Calculated properties

[HSE06] CdS (space group P63mc, no. 186), interstitial H (remark: further charges may be stable): transition level above valence band (+1/-1) = 2.13 eV, transition level below conduction band (+1/-1) = 0.04 eV
[r²SCAN+rVV10] ordered GeSe0.5S1.5(20-1) surface (space group Cm, no. 8), terminated by S over Se, from the bulk band edges: electron affinity = 4.54 eV